Simulation summary

r2SCAN+rVV10 run on Cs₂KCmI₆ in Fm3̄m finished: theoretical smallest direct band-gap energy E_g,dir = 3.05 eV